r²SCAN+rVV10 run on organosilicate glass (SiCOH) with one methyl group to three Si (modelled as Si30C10O55H30), reaction Si-O + HCl → Si-Cl + H-O of one molecule with one Si-O bond, at one 1.63 Å bond picked for a low product, with the attacked Si bonded to 3 O and 1 C, and the leaving O to 2 Si at an angle of 151° to the bond, at the transition state (remark: the glass is a bond-switching model) finished: separation between the Si under attack and the departing O = 2.00 Å, separation between the Si under attack and the incoming molecule's Cl = 2.41 Å, d(Cl_molecule–H_transferred) = 1.90 Å, d(O_leaving–H_transferred) = 1.01 Å
r²SCAN+rVV10 run on organosilicate glass (SiCOH) with two methyl groups to three Si (modelled as Si27C18O45H54), reaction Si-O + H2S → Si-SH + H-O of one molecule with one Si-O bond, at one 1.63 Å bond picked for a low transition state, with the attacked Si bonded to 4 O, and the leaving O to 2 Si at an angle of 126° to the bond, in the product (remark: the glass is a bond-switching model) finished: separation between the Si under attack and the departing O = 3.76 Å, separation between the Si under attack and the incoming molecule's S = 2.13 Å, d(S_molecule–H_transferred) = 2.71 Å, d(O_leaving–H_transferred) = 0.97 Å
r²SCAN+rVV10 run on Hf2Si2O5N2 in non-crystalline form, reaction Si-O + HF → Si-F + H-O of one molecule with one Si-O bond, at one 1.68 Å bond picked as typical, with the attacked Si bonded to 2 O and 2 N, and the leaving O to 1 Si and 2 Hf at angles of 92° and 127° to the bond, in the product (remark: a learned potential made the glass; other bonds change too; the attacked bond doesn't fully break) finished: separation between the Si under attack and the departing O = 1.96 Å, separation between the Si under attack and the incoming molecule's F = 1.65 Å, d(F_molecule–H_transferred) = 2.51 Å, d(O_leaving–H_transferred) = 0.99 Å
r²SCAN+rVV10 run on organosilicate glass (SiCOH) with 25% of its bridges as Si-CH2-Si (Si32C16O48H32 model), reaction Si-O + HBr → Si-Br + H-O of one molecule with one Si-O bond, at one 1.62 Å bond picked for a low product, with the attacked Si bonded to 4 O, and the leaving O to 2 Si at an angle of 131° to the bond, in the product (remark: the glass is a bond-switching model) finished: separation between the Si under attack and the departing O = 2.92 Å, separation between the Si under attack and the incoming molecule's Br = 2.20 Å, d(Br_molecule–H_transferred) = 5.32 Å, d(O_leaving–H_transferred) = 0.97 Å
r²SCAN+rVV10 run on silicon oxycarbide (amorphous, 9 at% C, 0 at% H, model formula Si42C10O64), reaction Si-O + NH3 → Si-NH2 + H-O of one molecule with one Si-O bond, product structure from scission of a representative 1.61 Å bond in a 129° Si–O–Si bridge, target Si originally bound to 4 O, departing O to 2 Si (remark: the glass is a bond-switching model; the attacked bond doesn't fully break) finished: separation between the Si under attack and the departing O = 2.02 Å, separation between the Si under attack and the incoming molecule's N = 1.70 Å, d(N_molecule–H_transferred) = 3.33 Å, d(O_leaving–H_transferred) = 0.99 Å
r²SCAN+rVV10 run on P2O5-SiO2 glass with an atomic ratio Si:P of 8:1 (model composition Si32P4O74), reaction Si-O + HBr → Si-Br + H-O of one molecule with one Si-O bond, at one 1.63 Å bond picked for a low product, with the attacked Si bonded to 4 O, and the leaving O to 2 Si at an angle of 137° to the bond, with the molecule beside it, before it reacts (remark: the glass is a bond-switching model) finished: separation between the Si under attack and the departing O = 1.63 Å, separation between the Si under attack and the incoming molecule's Br = 4.50 Å, d(Br_molecule–H_transferred) = 1.43 Å, d(O_leaving–H_transferred) = 4.15 Å
r²SCAN+rVV10 run on Si40O40N18C10H14 model of amorphous SiOCN with 11 at.% hydrogen, reaction Si-O + HF → Si-F + H-O of one molecule with one Si-O bond, at one 1.66 Å bond picked as typical, with the attacked Si bonded to 2 O, 1 N and 1 C, and the leaving O to 2 Si at an angle of 120° to the bond, with the molecule beside it, before it reacts (remark: the glass is a bond-switching model) finished: separation between the Si under attack and the departing O = 1.69 Å, separation between the Si under attack and the incoming molecule's F = 3.61 Å, d(F_molecule–H_transferred) = 0.96 Å, d(O_leaving–H_transferred) = 1.57 Å
r²SCAN+rVV10 run on Al2SiO5 in non-crystalline form, reaction Si-O + H2O → Si-OH + H-O of one molecule with one Si-O bond, product structure from scission of a representative 1.6 Å bond in a 137° Si–O–Si bridge, target Si originally bound to 4 O, departing O to 2 Si (remark: a learned potential made the glass; other bonds change too; the attacked bond doesn't fully break) finished: separation between the Si under attack and the departing O = 1.74 Å, separation between the Si under attack and the incoming molecule's O = 1.84 Å, d(O_molecule–H_transferred) = 3.28 Å, d(O_leaving–H_transferred) = 0.98 Å
r²SCAN+rVV10 run on densified form of amorphous SiO2, reaction Si-O + HF → Si-F + H-O of one molecule with one Si-O bond, reactant geometry with the molecule by one typical bond, r(Si–O) = 1.62 Å, θ(Si–O–Si) = 139°, CN(attacked Si) = 4 O, CN(leaving O) = 2 Si (remark: the glass is a bond-switching model) finished: separation between the Si under attack and the departing O = 1.63 Å, separation between the Si under attack and the incoming molecule's F = 4.66 Å, d(F_molecule–H_transferred) = 0.94 Å, d(O_leaving–H_transferred) = 3.17 Å
r²SCAN+rVV10 run on amorphous Si28B6P4O75 (BPSG, 3 B : 2 P : 14 Si), reaction Si-O + HF → Si-F + H-O of one molecule with one Si-O bond, product structure from scission of a representative 1.62 Å bond in a 143° Si–O–Si bridge, target Si originally bound to 4 O, departing O to 2 Si (remark: the glass is a bond-switching model) finished: separation between the Si under attack and the departing O = 3.51 Å, separation between the Si under attack and the incoming molecule's F = 1.59 Å, d(F_molecule–H_transferred) = 2.41 Å, d(O_leaving–H_transferred) = 0.96 Å
r²SCAN+rVV10 run on borosilicate glass with four B to 15 Si (modelled as Si30B8O72), reaction Si-O + H2O → Si-OH + H-O of one molecule with one Si-O bond, at one 1.62 Å bond picked as typical, with the attacked Si bonded to 4 O, and the leaving O to 2 Si at an angle of 136° to the bond, at the transition state (remark: the glass is a bond-switching model; the highest of 2 saddles) finished: separation between the Si under attack and the departing O = 2.25 Å, separation between the Si under attack and the incoming molecule's O = 1.69 Å, d(O_molecule–H_transferred) = 1.98 Å, d(O_leaving–H_transferred) = 0.97 Å
r²SCAN+rVV10 run on La2Si2O7 in non-crystalline form, reaction Si-O + H2O → Si-OH + H-O of one molecule with one Si-O bond, at one 1.59 Å bond picked as typical, with the attacked Si bonded to 4 O, and the leaving O to 1 Si and 2 La at angles of 95° and 119° to the bond, with the molecule beside it, before it reacts (remark: a learned potential made the glass; other bonds change too) finished: separation between the Si under attack and the departing O = 1.60 Å, separation between the Si under attack and the incoming molecule's O = 2.69 Å, d(O_molecule–H_transferred) = 0.97 Å, d(O_leaving–H_transferred) = 2.06 Å